Crystal; Case; Method; Reaction enthalpy at 298 K [eV]
the reaction Ru(dmpd)2(g) + 3/2 CH3OH(g) → Ru(s) + 7 C2H4(g) + 3/2 CO(g); dmpd: 2,4-dimethylpentadienyl; CCSD(T) with measured sublimation enthalpies; 3.71